SiCl2(CH3)2(a) → SiCl(CH3)2(a) + Cl(a) on the Cu(111) facet by harmonic transition-state theory on RPBE//rev-vdW-DF2 (remark: the reactant is unbound in this method, so this means little) -> base-10 logarithm of the forward reaction rate constant in s⁻¹ at 200 °C -2.0, base-10 logarithm of the forward reaction rate constant in s⁻¹ at 300 °C 0.5, base-10 logarithm of the forward reaction rate constant in s⁻¹ at 400 °C 2.3
nitrogen vacancy near the Si4O5N2/Si(001) interface, in a-Si4O5N2 4.1 Å from interface 1, at a site bound to 3 Si, Fermi energy at the Si valence-band edge, against the isolated N2 molecule by HISS (remark: one site in one model; the defect moves or rebonds away from this site; includes a wider rearrangement of the stack; not checked against measurements) -> E_f (q = +1) 4.02 eV